Calculated properties

[HSE06 on r2SCAN geometries] a-InGaZnO4 (cooling rate 3 K/ps), O atom (bonded to 3 In and 1 Ga; 3.50 Å from the defect) at interstitial H (charge -1; as a hydroxyl; nearest metals Ga at 2.5 Å, Zn at 2.5 Å, In at 2.6 Å, In at 2.6 Å and Zn at 3.3 Å) (remark: such values missed their lab check; a learned potential made the glass; it may ionize in a larger cell; metals trap two of the electrons, and in HSE06 such forms are almost never as stable as charge +1): C_Q (e²qQ/h) of ¹⁷O = -2.95 MHz